Computed values

Calculations on SiC: 4H-SiC with 1 C, 2 N and 1 P added, and 3 Si removed, structure 627e10 with PBEsol yield an energy from the start of -12.39 eV. Calculations on HfO2: monoclinic HfO2 with 2 Ti and 2 H added, and 2 Hf removed, structure 7fe108 with PBEsol yield an energy from the start of -0.52 eV. With PBEsol, we obtain for Si: the Si(001) surface with 3 O added, structure 936076 an energy from the start of -0.85 eV. With PBEsol, we obtain for GaN: GaN with 2 Ga and 1 Mg added, in charge state +2, structure 4e0b75 an energy from the start of -0.50 eV.